Computed values

Ta at the grain boundary of a Σ7 (321)[-111] symmetric tilt bicrystal of fcc Ir, on Ir sites, solute coverage 3.62 atoms/nm² by LAK + Landauer transport (remark: the same calculation in r2SCAN missed its lab check on pure metals' clean boundaries; may not be converged) -> specific resistance added to the clean boundary's 0.107 fΩ m², specific resistance 0.923 fΩ m², mean electron reflection probability 64.6 %, Landauer conductance per area 0.6994 ×10¹⁵ S/m²